Compound, Symmetry, System, Theory, Remark, Share of the mode's kinetic energy (on an O 1.83 Å from the defect's Al)
IGZO, P2/m, "substitutional Al impurity at the Ga site next to the Ga vacancy, Ga and Zn ordered in rows, charge -3, C1 symmetry, local vibrational mode: the 2nd highest of 2 found about its light atoms, mostly of atoms other than the defect's Al", r2SCAN, may lie within the host's longitudinal optical band, 0.02